When NaTlRe2O8 [P-3m1] is calculated with r2SCAN+rVV10, the static dielectric constant is 5.8.
We ran r2SCAN+rVV10 on trigonal RbZn₂Cl₅ [P31m, #157] and found that its static dielectric constant is 7.3.